a fit to the RPA's screening (on r²SCAN's bands) run on Ga3AsS3 [#160] finished: inverse range of the screening = 1.25 Å⁻¹
r2SCAN run on Ni2Be2P [P3m1] finished: shear modulus = 93 GPa
HSE06 run on Be2ZnS3 [#119] finished: volume = 16.1 Å³ per atom
r²SCAN+U run on WVLuO6 [#33] finished: density = 8.23 g/cm³, energy above competing phases = -7 meV/atom